Compound	System	Functional	Remark	Result
bare 4H-SiC(11-20)	recoil ejection of Si from the surface, 1.07 nm² slab at 0 K, Si launched at 14.0 eV along the outward normal from 0.23 Å below the top atom, 3 bonds to substrate C, single run	r²SCAN molecular dynamics	-	force pulling the Si back (at 5.59 fs) 3.93 eV/Å; force pulling the Si back (at 11.55 fs) 4.27 eV/Å; force pulling the Si back (at 16.89 fs) 3.59 eV/Å; force pulling the Si back (at 23.88 fs) 4.98 eV/Å; force pulling the Si back (at 32.11 fs) 4.35 eV/Å; force pulling the Si back (at 42.21 fs) 3.11 eV/Å
bare α-quartz SiO2(0001), closed by siloxane bridges	band of the antisymmetric deformation of CH3 bonded to Si (6 modes per cell) at the reacting site after the step SiMe3(NMe2) → SiMe3* + NMe2*, cell covering 1.4 square nanometres	PBEsol	not checked against measurements; the product may have lower forms; rough, from few k-points	infrared intensity (per cell, summed over both in-plane directions) 5.5 km/mol
reaction of H2O2 with Zr(OH)F2–OZr(OH)3 (model compound for ZrO2) in water that cleaves the Zr–O linkage but not the reagent's O–O bond	extra explicit H2O: 3, etchant: 1 mol/L, path: alternative to lowest found, mechanism: metal binds incoming group first	PBE0-D3(BJ)/SMD//B3LYP-D4	this method missed its lab check; the metal has fewer neighbors than in many solids, so may react far more easily than its film; the metal may hold too few waters; ωB97M-V's barriers on metals are below measured ones; forms with a further bridge, which can be much lower, were left out	Gibbs energy barrier at 25 °C (largest rise from the reactants or any minimum reached first) 59.2 kJ/mol
Zn2SnO4 (P4122) with Sb on 25% of the Sn sites (3.1×10²¹ cm⁻³)	periodic array of neutral dopants, at the undoped r2SCAN lattice, no spin-orbit coupling	r2SCAN	not checked against measurements	number of free electrons per dopant 1